First-principles data

1. SnInSeCl in Pmn21, No. 31: r2SCAN with spin-orbit coupling r2SCAN spin splitting at the valence band maximum 9 meV, CBM spin splitting (r2SCAN) 23 meV, ΔE_valley (VBM, r2SCAN) 0.000 meV
2. RbTaS3 in P63mc: r2SCAN+rVV10 enthalpy of formation -1.31 eV per atom
3. K2PbCl6 (potassium hexachloroplumbate) in P-3, No. 147: r2SCAN+rVV10 magnetic moment per atom 0.00 Bohr magnetons per atom
4. NaAu (sodium auride) in P63/mmc, No. 194, wavelength: 633, thickness: 10: DFT (PBEsol) yellowness (b*) 15, chroma C* 15, solar absorptivity of a planar surface 29 %, visible light transmission (VLT) at 10 nm film thickness 54 %, spectral width of the hyperbolic region 0.09 eV, polarization contrast in reflectance at 633 nm 52 points